Simulation summary

[r2SCAN+D3(BJ)-ATM] YSc2N3 in Cmcm, (001) surface, 4.7 Å film: VBM depth below vacuum = 3.18 eV